Simulation summary

Task: estimate the DLPNO-CCSD(T)/CBS//B3LYP-D4 plus ωB97M-V/SMD solvation result for the aqueous cleavage of the Si-O bond of Si(OH)2-O in the ring Si(OH)2O(SiH2O) (a cluster model of strained SiO2) by OH⁻ (3 further explicit waters, etchant at 1 mol/L, an alternative to the lowest path found, associative path) (remark: this method missed its lab check).
Answer: largest free energy barrier at 25 °C measured from the reactants or any preceding minimum 47.1 kJ/mol

Task: estimate the LC-ωPBE-D3(BJ)/SMD//B3LYP-D4 result for acid hydrolysis of the Si–N bond in the silicon nitride cluster model Si(NH$_{2}$)(OH)$_{2}$-NH$_{2}$ by H$_{3}$O⁺ in aqueous solution (explicit solvation by 3 further H2O, 1 mol dm⁻³ etchant, associative mechanism as an alternative to the lowest route found) (remark: this method missed its lab check; ωB97M-V's Si-N barriers are far below those from measured etch rates).
Answer: largest free energy barrier at 25 °C measured from the reactants or any preceding minimum 35.9 kJ/mol

Task: estimate the r2SCAN-D4/SMD//B3LYP-D4 result for the aqueous cleavage of the Ge-Ge bond of Ge(GeH3)F2-GeH3 (a cluster model of germanium) by water (3 further explicit waters, in pure water, an alternative to the lowest path found, associative path) (remark: this method missed its lab check; ωB97M-V's barriers for Ge and SiGe are far above those from measured etch rates).
Answer: largest free energy barrier at 25 °C measured from the reactants or any preceding minimum 137.4 kJ/mol

Q: What does PBE0-D3(BJ)/SMD//B3LYP-D4 give for the aqueous cleavage of the Si-O bond of SiF2-O in the ring SiF2O(SiH2O)2 (a cluster model of strained SiO2) by F⁻ (3 additional explicit water molecules, 1 M etchant, associative mechanism) (remark: this method missed its lab check)?
A: The largest free energy barrier at 25 °C measured from the reactants or any preceding minimum is 33.2 kJ/mol and the common logarithm of the transition-state theory (TST) rate per bond per second in 1 molar etchant at 25 °C is 7.0.

Q: What does ωB97M-V/SMD//B3LYP-D4 give for the aqueous cleavage of the Si-O bond of Si(OCH3)2(CH2OC(O)(C(CH3)(=CH2)))-OCH3 by acid hydrolysis with H3O⁺ (3 additional explicit water molecules, 1 M etchant, associative mechanism) (remark: this method missed its lab check; probably too high, as the hydronium must stay beside the bond)?
A: The largest free energy barrier at 25 °C measured from the reactants or any preceding minimum is 63.3 kJ/mol, the common logarithm of the transition-state theory (TST) rate per bond per second in 1 molar etchant at 25 °C is 1.7 and the log k$_{2}$ (Eyring, per bond, k$_{2}$ in M⁻¹ s⁻¹, 25 °C, infinite dilution) is 1.7.

Task: estimate the ωB97M-V/C-PCM//B3LYP-D4 result for the NH$_{3}$-promoted aqueous-phase hydrolysis of the Hf-O linkage in the Hf(OH)$_{3}$-OHf(OH)$_{3}$ cluster representing HfO$_{2}$ (1 M etchant, +3 explicit H2O, hydrolytic cleavage) (remark: this method missed its lab check; the metal has fewer neighbors than in many solids, so may react far more easily than its film; the metal may hold too few waters; ωB97M-V's barriers on metals are below measured ones; forms with a further bridge, which can be much lower, were left out).
Answer: largest free energy barrier at 25 °C measured from the reactants or any preceding minimum 69.4 kJ/mol and common logarithm of the transition-state theory (TST) rate per bond per second in 1 molar etchant at 25 °C 0.6

Task: estimate the ωB97M-V/C-PCM//B3LYP-D4 result for aqueous-phase H$_{2}$O$_{2}$ oxidation of the Ge-H bond in the GeH$_{2}$(GeH$_{3}$)-H cluster model of Ge (extra explicit H2O: 3, etchant: 1 mol/L, mechanism: one-step oxidation) (remark: this method missed its lab check; B3LYP-D4 and ωB97M-V disagree, so the saddle may be misplaced; probably too high, as this functional overestimates saddles with a long O-O bond; ωB97M-V's barriers for Ge and SiGe are far above those from measured etch rates).
Answer: largest free energy barrier at 25 °C measured from the reactants or any preceding minimum 180.4 kJ/mol and common logarithm of the transition-state theory (TST) rate per bond per second in 1 molar etchant at 25 °C -18.8

Task: estimate the PBE0-D3(BJ)/SMD//B3LYP-D4 result for the H$_{3}$PO$_{4}$-assisted hydrolysis of the Si–Si bond in the silicon cluster model Si(SiH$_{3}$)$_{2}$(OH)-SiH$_{3}$ in aqueous solution (microsolvated by 3 additional H2O, c(etchant) = 1 mol/L, direct path without an adduct) (remark: this method missed its lab check).
Answer: largest free energy barrier at 25 °C measured from the reactants or any preceding minimum 120.1 kJ/mol and common logarithm of the transition-state theory (TST) rate per bond per second in 1 molar etchant at 25 °C -8.3

Q: What does PBE0-D3(BJ)/SMD//B3LYP-D4 give for HF$_{2}$⁻-mediated Si–Si scission of SiH(GeH$_{3}$)$_{2}$-SiH$_{3}$ (a cluster representing SiGe) in aqueous medium (3 additional explicit water molecules, 1 M etchant, associative mechanism) (remark: this method missed its lab check)?
A: The largest free energy barrier at 25 °C measured from the reactants or any preceding minimum is 126.5 kJ/mol and the common logarithm of the transition-state theory (TST) rate per bond per second in 1 molar etchant at 25 °C is -9.4.

Q: What does r2SCAN-D4/SMD//B3LYP-D4 give for the aqueous cleavage of the Si-N bond of SiF3-NHSi(OH)3 (a cluster model of silicon nitride) by OH⁻ (3 further explicit waters, etchant at 1 mol/L, an alternative to the lowest path found, associative path) (remark: this method missed its lab check; ωB97M-V's Si-N barriers are far below those from measured etch rates)?
A: The largest free energy barrier at 25 °C measured from the reactants or any preceding minimum is 51.1 kJ/mol.

Task: estimate the LC-ωPBE-D3(BJ)/SMD//B3LYP-D4 result for the rupture of the Ge–H bond of the Ge model cluster Ge(GeH$_{3}$)$_{2}$F–H by HF(aq) (3 extra explicit H2O, [etchant] = 1 M, direct, adduct-free alternative to the lowest pathway found) (remark: this method missed its lab check; ωB97M-V's barriers for Ge and SiGe are far above those from measured etch rates).
Answer: largest free energy barrier at 25 °C measured from the reactants or any preceding minimum 130.3 kJ/mol

Q: What does LC-ωPBE-D3(BJ)/SMD//B3LYP-D4 give for H$_{3}$O⁺-assisted Si–O bond scission by HF in the aluminum silicate cluster Si(OH)$_{3}$-OAl(OH)$_{2}$(H$_{2}$O) in water (3 extra explicit H2O, [preassociated etchant] = 1 M, associative mechanism) (remark: this method missed its lab check; the metal has fewer neighbors than in many solids, so may react far more easily than its film; the metal may hold too few waters; forms with a further bridge, which can be much lower, were left out)?
A: The largest free energy barrier at 25 °C measured from the reactants or any preceding minimum is 58.5 kJ/mol and the log10 of the per-bond transition state theory rate in s⁻¹ at 25 °C with 1 M preformed etchant complex is 2.5.

Task: estimate the PBE0-D3(BJ)/SMD//B3LYP-D4 result for Si–O bond cleavage by H$_{3}$PO$_{4}$ in the low-k organosilicate cluster model Si(OSiH$_{3}$)$_{2}$(CH$_{3}$)-OSiH$_{3}$ in aqueous solution (3 extra explicit H2O, [etchant] = 1 M, direct, adduct-free alternative to the lowest pathway found) (remark: this method missed its lab check).
Answer: largest free energy barrier at 25 °C measured from the reactants or any preceding minimum 95.7 kJ/mol

Q: What does ωB97M-V/SMD//B3LYP-D4 give for the aqueous cleavage of the Hf-O bond of Hf(OH)3-OSi(OH)3 (a cluster model of a silicate of Hf) by acid hydrolysis with H3O⁺ (3 further explicit waters, etchant at 1 mol/L, hydrolysis) (remark: this method missed its lab check; the metal has fewer neighbors than in many solids, so may react far more easily than its film; the metal may hold too few waters; ωB97M-V's barriers on metals are below measured ones; forms with a further bridge, which can be much lower, were left out)?
A: The largest free energy barrier at 25 °C measured from the reactants or any preceding minimum is 66.5 kJ/mol and the common logarithm of the transition-state theory (TST) rate per bond per second in 1 molar etchant at 25 °C is 1.2.

Q: What does DLPNO-CCSD(T)/CBS//B3LYP-D4 plus ωB97M-V/SMD solvation give for the cleavage of the Si–O bond by HF in water for the Si(OSiH$_{3}$)F$_{2}$-OSiH$_{3}$ cluster model of SiO$_{2}$ (no further explicit waters, etchant at 1 mol/L, an alternative to the lowest path found, associative path) (remark: this method missed its lab check)?
A: The largest free energy barrier at 25 °C measured from the reactants or any preceding minimum is 121.0 kJ/mol.

Q: What does r2SCAN-D4/SMD//B3LYP-D4 give for the aqueous cleavage of the Si-Cl bond of Si(OSiH3)2(OH)-Cl (a cluster model of SiO2 with leftover Cl) by HF (3 extra explicit H2O, [etchant] = 1 M, direct, adduct-free alternative to the lowest pathway found) (remark: this method missed its lab check)?
A: The largest free energy barrier at 25 °C measured from the reactants or any preceding minimum is 44.3 kJ/mol.

Q: What does DLPNO-CCSD(T)/CBS//B3LYP-D4 plus ωB97M-V/SMD solvation give for Si-Si bond cleavage in Si(SiH$_{3}$)F$_{2}$-SiH$_{3}$ (a cluster model of silicon) by F⁻ in aqueous solution (3 additional explicit water molecules, 1 M etchant, associative mechanism) (remark: this method missed its lab check)?
A: The largest free energy barrier at 25 °C measured from the reactants or any preceding minimum is 58.7 kJ/mol and the common logarithm of the transition-state theory (TST) rate per bond per second in 1 molar etchant at 25 °C is 2.5.

Q: What does ωB97M-V/SMD//B3LYP-D4 give for the aqueous cleavage of the Si-O bond of Si(CH2SiH3)(OH)2-OSiH3 (a cluster model of a low-k film or a silane's monolayer) by HF (3 additional explicit water molecules, 1 M etchant, associative mechanism) (remark: this method missed its lab check)?
A: The largest free energy barrier at 25 °C measured from the reactants or any preceding minimum is 61.4 kJ/mol, the common logarithm of the transition-state theory (TST) rate per bond per second in 1 molar etchant at 25 °C is 2.0 and the log k$_{2}$ (Eyring, per bond, k$_{2}$ in M⁻¹ s⁻¹, 25 °C, infinite dilution) is 2.0.

Task: estimate the PBE0-D3(BJ)/SMD//B3LYP-D4 result for the NH$_{3}$-promoted aqueous-phase hydrolysis of the In-O linkage in the In(OH)$_{2}$(H$_{2}$O)-OIn(OH)$_{2}$(H$_{2}$O) cluster representing In$_{2}$O$_{3}$ (1 M etchant, +3 explicit H2O, hydrolytic cleavage) (remark: this method missed its lab check; the metal has fewer neighbors than in many solids, so may react far more easily than its film; the metal may hold too few waters; ωB97M-V's barriers on metals are below measured ones; forms with a further bridge, which can be much lower, were left out).
Answer: largest free energy barrier at 25 °C measured from the reactants or any preceding minimum 35.2 kJ/mol and common logarithm of the transition-state theory (TST) rate per bond per second in 1 molar etchant at 25 °C 6.6

Task: estimate the ωB97M-V/SMD//B3LYP-D4 result for the aqueous Si(CH$_{2}$SiH$_{3}$)$_{2}$(OH)-CH$_{2}$SiH$_{3}$ + H$_{3}$O⁺ acid hydrolysis reaction (Si–C cleavage, cluster model of SiC or SiCO) (3 extra explicit H2O, [etchant] = 1 M, dissociative mechanism) (remark: this method missed its lab check; probably too high, as the hydronium must stay beside the bond).
Answer: largest free energy barrier at 25 °C measured from the reactants or any preceding minimum 156.3 kJ/mol, common logarithm of the transition-state theory (TST) rate per bond per second in 1 molar etchant at 25 °C -14.6 and log k$_{2}$ (Eyring, per bond, k$_{2}$ in M⁻¹ s⁻¹, 25 °C, infinite dilution) -14.6

Task: estimate the LC-ωPBE-D3(BJ)/SMD//B3LYP-D4 result for the aqueous cleavage of the Si-N bond of Si(NH2)3-N(SiH3)2 (a cluster model of silicon nitride) by HO2⁻ (keeping its O-O bond) (3 further explicit waters, etchant at 1 mol/L, associative path) (remark: this method missed its lab check; ωB97M-V's Si-N barriers are far below those from measured etch rates).
Answer: largest free energy barrier at 25 °C measured from the reactants or any preceding minimum 78.2 kJ/mol and common logarithm of the transition-state theory (TST) rate per bond per second in 1 molar etchant at 25 °C -0.9

Task: estimate the ωB97M-V/C-PCM//B3LYP-D4 result for the aqueous cleavage of the As-O bond of As(OH)2-OAs(OH)2 (a cluster model of the native oxide of a III-V compound of As) by HCl (3 further explicit waters, etchant at 1 mol/L, its parts already together, direct path with no adduct) (remark: this method missed its lab check).
Answer: largest free energy barrier at 25 °C measured from the reactants or any preceding minimum 49.1 kJ/mol and log10 of the per-bond transition state theory rate in s⁻¹ at 25 °C with 1 M preformed etchant complex 4.2

Q: What does PBE0-D3(BJ)/SMD//B3LYP-D4 give for Si–C bond cleavage by HF in the low-k organosilicate cluster model Si(OSiH$_{3}$)$_{2}$(OH)-CH$_{3}$ in aqueous solution (3 additional explicit water molecules, 1 M etchant, associative mechanism) (remark: this method missed its lab check)?
A: The largest free energy barrier at 25 °C measured from the reactants or any preceding minimum is 169.5 kJ/mol and the common logarithm of the transition-state theory (TST) rate per bond per second in 1 molar etchant at 25 °C is -16.9.

Q: What does LC-ωPBE-D3(BJ)/SMD//B3LYP-D4 give for the reaction of H$_{3}$O⁺(aq) with the SiCN model cluster Si(CH$_{2}$SiH$_{3}$)(OH)$_{2}$-NHSiH$_{3}$ that hydrolyzes the Si–N bond (explicit solvation by 3 further H2O, 1 mol dm⁻³ etchant, associative mechanism as an alternative to the lowest route found) (remark: this method missed its lab check; ωB97M-V's Si-N barriers are far below those from measured etch rates)?
A: The largest free energy barrier at 25 °C measured from the reactants or any preceding minimum is 49.4 kJ/mol.

Task: estimate the DLPNO-CCSD(T)/CBS//B3LYP-D4 plus ωB97M-V/SMD solvation result for the reaction of H$_{3}$O⁺(aq) with the SiO$_{2}$ model cluster Si(OSiH$_{3}$)(OH)$_{2}$-OSiH$_{3}$ that hydrolyzes the Si–O bond (3 additional explicit water molecules, 1 M etchant, associative mechanism) (remark: this method missed its lab check; probably too high, as the hydronium must stay beside the bond).
Answer: largest free energy barrier at 25 °C measured from the reactants or any preceding minimum 93.7 kJ/mol and common logarithm of the transition-state theory (TST) rate per bond per second in 1 molar etchant at 25 °C -3.6

Q: What does LC-ωPBE-D3(BJ)/SMD//B3LYP-D4 give for the aqueous cleavage of the Si-C bond of Si(CH2SiH3)(OH)2-CH2SiH3 (a cluster model of SiC or SiCO) by water (helped by H2PO4⁻) (3 further explicit waters, etchant at 1 mol/L, an alternative to the lowest path found, direct path with no adduct) (remark: this method missed its lab check)?
A: The largest free energy barrier at 25 °C measured from the reactants or any preceding minimum is 157.1 kJ/mol.

Q: What does PBE0-D3(BJ)/SMD//B3LYP-D4 give for the scission of the germanium–fluorine bond of the anion [GeF$_{4}$-F]⁻ by aqueous OH⁻ (3 additional explicit water molecules, 1 M etchant, associative mechanism) (remark: this method missed its lab check; continuum solvation is poor at so high a charge)?
A: The largest free energy barrier at 25 °C measured from the reactants or any preceding minimum is 58.4 kJ/mol and the common logarithm of the transition-state theory (TST) rate per bond per second in 1 molar etchant at 25 °C is 2.6.

Task: estimate the DLPNO-CCSD(T)/CBS//B3LYP-D4 plus ωB97M-V/SMD solvation result for aqueous Si–C hydrolysis by H2O in SiC or SiCO modeled as a Si(OH)$_{3}$-CH$_{2}$SiH$_{3}$ cluster (no further explicit waters, etchant at 1 mol/L, direct path with no adduct) (remark: this method missed its lab check).
Answer: largest free energy barrier at 25 °C measured from the reactants or any preceding minimum 214.3 kJ/mol and per-bond log10 TST rate (rate in s⁻¹) in water alone at T = 25 °C -24.8

Q: What does ωB97M-V/C-PCM//B3LYP-D4 give for the aqueous cleavage of the Si-N bond of Si(OH)3-NHSiH3 (a cluster model of silicon nitride) by water (helped by H2PO4⁻) (3 further explicit waters, etchant at 1 mol/L, an alternative to the lowest path found, associative path) (remark: this method missed its lab check; ωB97M-V's Si-N barriers are far below those from measured etch rates)?
A: The largest free energy barrier at 25 °C measured from the reactants or any preceding minimum is 74.9 kJ/mol.

Q: What does ωB97M-V/SMD//B3LYP-D4 give for Si–O bond cleavage in Si(OH)$_{3}$-OSiH$_{3}$ (SiO$_{2}$ cluster model) by OH⁻ and N(CH$_{3}$)$_{4}$⁺ in aqueous solution (3 extra explicit H2O, [preassociated etchant] = 1 M, associative mechanism) (remark: this method missed its lab check)?
A: The largest free energy barrier at 25 °C measured from the reactants or any preceding minimum is 52.5 kJ/mol and the log10 of the per-bond transition state theory rate in s⁻¹ at 25 °C with 1 M preformed etchant complex is 3.6.

Q: What does LC-ωPBE-D3(BJ)/SMD//B3LYP-D4 give for the combined attack of HF and H$_{3}$O⁺ on a Si(OSiH$_{3}$)$_{3}$-OSiH$_{3}$ cluster representing SiO$_{2}$ with Si–O bond rupture in aqueous medium (3 extra explicit H2O, [preassociated etchant] = 1 M, associative mechanism) (remark: this method missed its lab check)?
A: The largest free energy barrier at 25 °C measured from the reactants or any preceding minimum is 78.0 kJ/mol and the log10 of the per-bond transition state theory rate in s⁻¹ at 25 °C with 1 M preformed etchant complex is -0.9.

Q: What does ωB97M-V/SMD//B3LYP-D4 give for the cleavage of the Si–H bond in the SiH(GeH$_{3}$)F–H cluster model of SiGe by OH⁻ in aqueous solution (3 additional explicit water molecules, 1 M etchant, associative mechanism) (remark: this method missed its lab check; rough, as its top isn't a saddle)?
A: The largest free energy barrier at 25 °C measured from the reactants or any preceding minimum is 53.2 kJ/mol and the common logarithm of the transition-state theory (TST) rate per bond per second in 1 molar etchant at 25 °C is 3.5.